Calculations on the transition state of the gas-phase protolysis MoCl2I2 + HI → MoClI3 + HCl (triplet path) with ωB97X-D3(BJ) yield a H-Cl distance (forming bond) of 1.42 Å and a H-Cl Mayer bond order (forming bond) of 0.63.

With ωB97X-D3(BJ), we obtain for the post-reactive complex in the gas-phase reaction of WH3(O)Cl with H2 to give WH4(O) and HCl (multiplicity = 1) a H-Cl distance (bond that the reaction forms) of 1.29 Å and a H-Cl Mayer bond order (bond that the reaction forms) of 0.94.

With ωB97X-D3(BJ), we obtain for the gas-phase TS for protolytic formation of NbCl3I2 from NbCl4I and HI with release of HCl (singlet-state reaction) a H-Cl distance (forming bond) of 1.64 Å and a H-Cl Mayer bond order (forming bond) of 0.34.

With ωB97X-D3(BJ), we obtain for the transition state of the gas-phase protolysis RhCl3 + HN(CH3)2 → Rh(N(CH3)2)Cl2 + HCl (singlet path) a H-Cl distance (forming bond) of 1.29 Å and a H-Cl Mayer bond order (forming bond) of 0.94.

With ωB97X-D3(BJ), we obtain for the entrance-channel complex of the gas-phase MoO(OH)2Cl2 + H2O → MoO(OH)3Cl + HCl protolysis (multiplicity = 1) a H-Cl distance (bond that the reaction forms) of 2.69 Å and a H-Cl Mayer bond order (bond that the reaction forms) of 0.00.

With ωB97X-D3(BJ), we obtain for the transition state of the gas-phase protolysis VCl4 + HN(CH3)2 → V(N(CH3)2)Cl3 + HCl (doublet path) a H-Cl distance (forming bond) of 1.46 Å and a H-Cl Mayer bond order (forming bond) of 0.66.

Calculations on the gas-phase TS for protolytic formation of Ir(NH2NH)Cl2 from IrCl3 and N2H4 with release of HCl (step 1 of 2 on the triplet surface) with ωB97X-D3(BJ) yield a H-Cl distance (bond that the reaction forms) of 1.94 Å and a H-Cl Mayer bond order (bond that the reaction forms) of 0.27.

Calculations on YCl3 + SiHCl3 → Y(SiCl3)Cl2 + HCl (silylation, gas phase) with ωB97X-D3(BJ) yield a H-Cl distance (new bond in the second product) of 1.28 Å and a H-Cl Mayer bond order (new bond in the second product) of 0.99.

With ωB97X-D3(BJ), we obtain for the pre-reactive complex in the gas-phase reaction of RuCl4 with CH3CH(CH3)OH forming Ru(CH3CH(CH3)O)Cl3 and HCl (multiplicity = 1) a H-Cl distance (bond that the reaction forms) of 2.62 Å and a H-Cl Mayer bond order (bond that the reaction forms) of 0.00.

With ωB97X-D3(BJ), we obtain for the gas-phase TS for protolytic formation of SiHClF2 from SiHCl2F and HF with release of HCl (singlet-state reaction) a H-Cl distance (forming bond) of 1.68 Å and a H-Cl Mayer bond order (forming bond) of 0.35.